First-principles data

r2SCAN+SOC run on BaRh2S6 (space group P-31m) finished: cell volume per atom = 21.0 Å³/atom